DFT results

HSE06@PBE run on rhombohedral InAlO3 (R3m) finished: calculated band gap = 3.62 eV
GGA-PBE run on GeSb2Te4 (I-4m2) finished: calculated band gap = 0.00 eV